DFT results

## germanium nitride (Ge3N4) in I-43d
LDA results
remark: doubtful
directionally averaged hole effective mass (harmonic mean): 1.518 mₑ